Calculated properties

formula; symmetry; case; method; electron affinity [eV]; observed
hafnium diselenide; -; sheet; PBEsol; 5.01; -
In2Al2N3P; Cm; (010) surface, 8.8 Å film; PBE+D3(BJ); 4.39; -
lithium niobite; No. 194; (11-20)-oriented surface, d_slab = 7.2 Å; LDA; 2.99; -
lead selenide; -; (110) film, thickness of about 15 Å, with substitution of the outermost Pb by Cd; PBE; 4.61; -
hexagonal zinc sulfide; -; (11-20)-oriented surface, d_slab = 5.7 Å; PBE+D3(BJ); 3.37; ZnS (cubic, F-43m): electron affinity = 3.9 eV (298 K)
InGa2PAs2; P3m1; (11-20) surface, 8.2 Å film; r2SCAN; 3.79; -
yttrium orthoaluminate; No. 167; (11-20)-oriented surface, d_slab = 8.0 Å; r2SCAN; 2.07; -
AlAs₂B; No. 160; (11-20)-oriented surface, d_slab = 5.5 Å; PBEsol; 3.93; -
magnesium silicon nitride; No. 166; (11-20)-oriented surface, d_slab = 5.7 Å; PBE; 2.56; -
AsBiGaIn; No. 156; (11-20)-oriented surface, d_slab = 4.3 Å; LDA; 3.81; -
CaMg₂Sb₂; No. 164; (0001)-oriented surface, d_slab = 7.5 Å; PBEsol; 2.58; -
CGeSi₂; No. 160; (11-20)-oriented surface, d_slab = 3.5 Å; revPBE; 4.08; -
beta-Ge3N4; P63/m; (0001) surface, 6.2 Å film; PBE; 5.06; -
InGaSe2; -; sheet; HSE06@PBE; 4.10; -
In₂SSe; No. 11; sheet, 1 layer thick; PBE+D3(BJ); 3.69; -
Pb₂SeTe; No. 26; (1 1 0)-oriented surface, d_slab = 12.9 Å; PBEsol; 3.89; -
In2Ga2PAs3; Cm; (010) surface, 10.3 Å film; PW91; 4.02; -
rock-salt rubidium bromide; No. 225; (1 1 0)-oriented surface, d_slab = 14.5 Å; r2SCAN; 1.24; -
Bi2Te2S; R-3m; sheet, 1 layer; PBE+D3; 4.42; -
rutile GeO2; P42/mnm; (001) surface, 8.7 Å film; HSE06@PBE; 6.42; -
GeO₄Si; No. 65; (0 1 0)-oriented surface, d_slab = 15.3 Å; PBE; 5.91; -
AlAs₅Ga₂In₂; No. 44; (1 0 0)-oriented surface, d_slab = 4.1 Å; PBE; 3.61; -
InAlN2; Pna21; (010) surface, 10.0 Å film; r2SCAN; 4.02; -
Bi2Te3; R-3m; sheet, 3 layers; LDA; 4.68; Bi2Te3 (R-3m): electron affinity = 5.2 eV
reidite (zirconium silicate); -; (0 0 1)-oriented surface, d_slab = 10.6 Å; PBE+rVV10L; 3.44; -
AlInN₆Sc₄; No. 12; (0 1 0)-oriented surface, d_slab = 14.1 Å; PBEsol; 2.96; -
indium nitride; -; (11-20)-oriented surface, d_slab = 5.3 Å; PBEsol; 4.87; InN (P63mc): electron affinity = 5.8 eV (approximate)
HfO₄Sn; No. 65; (0 1 0)-oriented surface, d_slab = 6.9 Å; PBE; 4.96; -
AlGaInSb₃; No. 44; (0 1 0)-oriented surface, d_slab = 8.9 Å; PBE+D3(BJ); 3.99; -
Al₂PSb; No. 156; (11-20)-oriented surface, d_slab = 18.4 Å; r2SCAN+D3(BJ); 3.83; -
Hf₄S₁₀Zr; No. 12; sheet, 2-layer-thick film; r2SCAN+rVV10; 5.26; -
AuI₄Li; No. 14; sheet, 2-layer-thick film; HSE06@PBE; 5.30; -